{"compound": "rutile VO2", "space_group": "P42/mnm", "system": "+2% uniaxial strain along [100]", "method": "PET-OMat-S (machine-learned potential)", "strain energy [meV atom⁻¹]": 2.352, "stress along the uniaxial loading direction (positive for tension) [GPa]": 3.627}
{"compound": "Ti2WMoTe8", "space_group": "P-6m2, No. 187", "system": "uniaxially strained by -0.8% along [1-100]", "method": "rev-vdW-DF2", "volume per atom [Å³ per atom]": 26.3}
{"compound": "Zr7Nb2", "space_group": "P-6m2", "method": "PET-MAD-S 1.6 (machine-learned potential)", "remark": "without LO-TO splitting", "highest optical phonon frequency at Γ [1/cm]": 197}
{"compound": "GeC7", "space_group": "P-43m, No. 215", "system": "(001) in-plane biaxial strain of -1%", "method": "GGA-PBE", "hole effective mass mh* harmonically averaged over directions [m_e]": 0.344, "strain energy [meV atom⁻¹]": 4.254, "mean biaxial stress (tension positive) [GPa]": -7.842}
{"compound": "ordered Ba0.5Sr0.5F2", "space_group": "P4/nmm, No. 129", "method": "r2SCAN meta-GGA", "calculated bandgap [eV]": 7.40}
{"compound": "Ta2NbWC4", "space_group": "R3m", "system": "+3% shear strain between [1-100] and [11-20]", "method": "GGA-PBEsol", "calculated bandgap [eV]": 0.00}
{"compound": "Hf3ZrSe8", "space_group": "P-42m", "method": "GGA-PBEsol", "volume per atom [Å³ per atom]": 23.0}
{"compound": "HfCoIrSi2", "space_group": "Cmme, No. 67", "method": "r2SCAN meta-GGA", "ρ [g/cc]": 11.30, "mean nearest-neighbour (NN) spacing [Å]": 2.385, "lattice parameter a [Å]": 5.517, "cell length b [Å]": 9.569, "cell length c [Å]": 5.408, "mean distance d_avg of the 4 nearest atoms from the Ir site [Å]": 2.366}
{"compound": "ordered Ni3Ga0.5Al0.5", "space_group": "P4/mmm, No. 123", "system": "under an applied pressure of 1.5 GPa", "method": "GGA-PBE", "electronic density of states near the Fermi level (within about 0.2 eV) [states/eV per atom]": 0.776, "spin polarisation of the electronic states near the Fermi level [%]": -50.16, "max. atomic spin moment ms [Bohr magnetons]": 0.268}
{"compound": "Ag2CoSnO4", "space_group": "C2/m, No. 12", "system": "AFM, alternating (010) planes", "method": "GGA-PBE", "net magnetization [μ_B/atom]": 0.00}
{"compound": "kyawthuite (BiSbO4)", "space_group": "C2/c", "system": "+2.4% shear strain between [010] and [001]", "method": "MACE-MPA-0 (machine-learned potential)", "strain energy [meV atom⁻¹]": 2.282, "shearing stress (τ) [GPa]": 2.177}
{"compound": "Y3Sn6N11", "space_group": "P4bm, No. 100", "method": "GGA-PBEsol", "volume per atom [Å³ per atom]": 16.0}
{"compound": "Ba2YInSe5", "space_group": "Cmc2_1, No. 36", "system": "(001) in-plane biaxial strain of +3%", "method": "GGA-PBEsol", "hole effective mass mh* harmonically averaged over directions [m_e]": 0.474, "strain energy [meV atom⁻¹]": 9.411, "mean biaxial stress (tension positive) [GPa]": 1.751}
{"compound": "Zn7SeTe6", "space_group": "R-3m, No. 166", "system": "in the unit cell of Cd7SeTe6", "method": "DFT-LDA", "remark": "doubtful", "electronic density of states near the Fermi level (within about 0.4 eV) [states/eV per atom]": 0.400}
{"compound": "Fe2CoPd", "space_group": "P4/mmm", "system": "-0.5% biaxial strain in the (001) plane", "method": "GGA-PBE", "electronic density of states near the Fermi level (within about 0.2 eV) [states/eV per atom]": 0.766, "average vF [10⁵ m/s]": 3.275, "spin polarisation of the electronic states near the Fermi level [%]": -62.31, "max. atomic spin moment ms [Bohr magnetons]": 2.816}
{"compound": "SnGe3Si2N8", "space_group": "Pm, No. 6", "system": "(001) in-plane biaxial strain of +1.5%", "method": "PBE+D3(BJ)", "calculated bandgap [eV]": 2.11}